Simulation summary

rhenium ditelluride (space group Pa-3, No. 205) was studied in DFT-LDA (remark: doubtful: it includes the strain energy of another functional's geometry), where its energy relative to the trigonal prismatic (2H) structure equals 2.31 meV/atom.
Within DFT-LDA, 1T-WSe2 (space group P-3m1) (remark: doubtful: it includes the strain energy of another functional's geometry) is found to have an energy relative to the trigonal prismatic (2H) structure of 257.6 meV/atom.